Calculated properties

[DFT (PBEsol)] AgCuSn2 in P3m1 (remark: doubtful): mean Fermi velocity = 9.145 10⁵ m/s, resistivity times mean free path, ρλ (mean over directions) = 7.871 10⁻¹⁶ Ω m², resistivity times mean free path, ρλ (in the basal plane) = 7.830 10⁻¹⁶ Ω m², resistivity times mean free path, ρλ (along c) = 7.955 10⁻¹⁶ Ω m²
[revPBE] AgInSn in Cm, +1% (010) biaxial strain (remark: doubtful): mean Fermi velocity = 9.986 10⁵ m/s